{"formula": "4H-SiC", "case": "point defect Rhᵢ, 4H polytype, charge +2, spin 1/2, about Cs symmetry, nucleus: Si with 4 C at 1.87 to 1.89 Å, 3.74 Å from the atom with the most spin", "xc": "DD-PBE0 on HSE06 geometries", "remark": "the isotropic part lacks core polarization", "isotropic ²⁹Si hyperfine coupling a [MHz]": -20.1, "axial ²⁹Si hyperfine coupling b (A∥ = a + 2b) [MHz]": -2.06}